Simulation summary

Q: What does a mean-field microkinetic model on RPBE//rev-vdW-DF2 (worse than guessing on published processes) give for thermal atomic layer deposition of iridium on Ir(100) from iridium acetylacetonate (Ir(acac)3) and HCOOH (doses: 10 Pa for 2 s then 100 Pa for 10 s, with 5 s purges, acac: acetylacetonate) (remark: this model missed its lab check; the model has no sink for the precursor's carbon, so any that stays limits growth; saturation is unsure, as dense layers rebuild the surface; no growth of Ir; that may be false, as this functional puts deposition too far uphill)?
A: The net Ir deposition per ALD cycle at 100 °C is 0.00 atoms/nm², the net Ir deposition per ALD cycle at 200 °C is 0.00 atoms/nm², the net Ir deposition per ALD cycle at 300 °C is 0.00 atoms/nm² and the net Ir deposition per ALD cycle at 400 °C is 0.00 atoms/nm².